DFT results

Task: estimate the HSE06 result for trigonal WTiSi2C4 (P3m1, no. 156) (remark: doubtful: it includes the strain energy of another functional's geometry).
Answer: formation energy per atom 0.02 eV/atom

Task: estimate the PBEsol result for tetragonal Ti4Ru5Ga (P4/mmm, no. 123).
Answer: compression modulus 232 GPa

Task: estimate the optPBE-vdW result for rhombohedral Sr3Ca5Ni2S12 (R32, no. 155) (remark: doubtful: it includes the strain energy of another functional's geometry).
Answer: formation energy per atom -1.69 eV/atom

Task: estimate the PET-OMAD-S (machine-learned potential) result for Ta3Te2 (I4/mmm) (remark: doubtful: it includes the strain energy of another functional's geometry).
Answer: formation energy per atom -0.28 eV/atom

Task: estimate the r²SCAN result for Pb substituting for Mo in scheelite-type CaMoO4 (I41/a) (1 in 8) (remark: doubtful: it includes the strain energy of another functional's geometry).
Answer: energy of substitution 9.95 eV

Q: What does PET-OMat-S (machine-learned potential) give for Mo substituting for Mg in antifluorite Mg2Ge (Fm-3m) (1 in 32)?
A: The energy of substitution is 2.42 eV.

Q: What does PBEsol give for trigonal SrMgZn2Si2 (P-3m1, no. 164)?
A: The DOS near EF (about ±0.2 eV) is 0.223 states/eV per atom, the G_Hill is 33.64 GPa, the Hill-averaged Young's modulus is 84.89 GPa, the elastic stiffness constant C11 is 141.0 GPa, the elastic stiffness constant C12 is 45.69 GPa and the elastic stiffness constant C13 is 40.38 GPa.

Q: What does PBEsol give for the (100) tetragonal LiAgSO4 surface (I-4, no. 82) (film thickness 7.6 Å)?
A: The CBM depth below vacuum is 3.73 eV.

Task: estimate the r²SCAN result for orthorhombic Pb3SnSeTe3 (Pmm2, no. 25).
Answer: lattice parameter a 4.513 Å, unit cell dimension b 6.432 Å and cell length c 9.213 Å

Task: estimate the vdW-DF2 result for Na3LiAu4Br8 (R-3m).
Answer: me* 0.42 mₑ

Task: estimate the HSE06 result for Ag substituting for Bi in MgBi2O6 (P42/mnm) (1 in 8).
Answer: energy of substitution 6.23 eV

Task: estimate the r²SCAN result for the (010) monoclinic CuAl2Se3I surface (Cm, no. 8) (film thickness 5.8 Å).
Answer: CBM depth below vacuum 4.59 eV

Q: What does EAM (force field) give for monoclinic Pd2Ni3 (Pm, no. 6)?
A: The compression modulus is 154 GPa.

Task: estimate the LDA result for an Ag dopant on an In site in InN (indium(III) nitride) (1/18 substitution).
Answer: total spin moment ms of the cell 2 μB and largest single-site spin moment (m_max) 0.381 μB

Q: What does PET-MAD-S 1.6 (machine-learned potential) give for TiTaMo3 (Fmm2)?
A: The formation energy per atom is -0.09 eV/atom.

Q: What does HSE06 give for P substituting for Te (3-fold site) in GeBi2Te4 (R-3m) (1 in 16) (remark: doubtful: it includes the strain energy of another functional's geometry)?
A: The energy of substitution is 1.47 eV.